{"compound": "YFe10Ge2", "space_group": "Immm", "method": "DFT (r2SCAN)", "magnetization M [μ_B/atom]": 1.93}
{"compound": "Co2NbTe6", "space_group": "R3m", "method": "r²SCAN+rVV10", "remark": "the magnetic order is undecided", "magnetization M [μ_B/atom]": 0.08}
{"compound": "ZnMnSe2", "space_group": "Pmn21", "method": "r²SCAN+rVV10", "magnetization M [μ_B/atom]": 0.00}
{"compound": "FeScTaO5", "space_group": "P21/c", "method": "r²SCAN+U", "magnetization M [μ_B/atom]": 0.00}
{"compound": "Cu4AuPO4", "space_group": "P4/nmm", "method": "r²SCAN+rVV10", "magnetization M [μ_B/atom]": 0.00}
{"compound": "CuMgFeO3", "space_group": "P3m1", "method": "r²SCAN+U", "magnetization M [μ_B/atom]": 0.00}
{"compound": "AlTi2N3", "space_group": "I4/mmm", "method": "DFT (r2SCAN)", "magnetization M [μ_B/atom]": 0.00}
{"compound": "BiSnF5", "space_group": "C2", "method": "r²SCAN+rVV10", "magnetization M [μ_B/atom]": 0.00}